Within HSE, the H_i–Vac_Al complex in aluminium nitride (charge -1, spin 1/2, about Cs symmetry, nucleus: N with 4 Al at 1.89 to 1.90 Å, 2.88 Å from the atom with the most spin) (remark: the sign means little, as η is near 1) is found to have a ¹⁴N NQCC of 0.11 MHz and a nuclear quadrupole coupling asymmetry η of 0.98.